DFT-r2SCAN run on AgIr₂P₂Cl (P4/nmm) finished: density = 8.18 g/cm³, cohesive energy = 4.74 eV/atom, states at Fermi level = 0.29 per eV per atom
r2SCAN+rVV10 run on WBi₄Ca₄O₁₃ (P4/m) finished: volume = 18.5 Å³/atom
DFT-r2SCAN run on ZrHfZnN₃ (R3m), point defect Vac_Zn⁰ finished: change of the net moment by a vacancy = -0.62 μB
DFT-r2SCAN run on NbTaHfC₃ (C2/c) finished: energy of formation = -0.83 eV/atom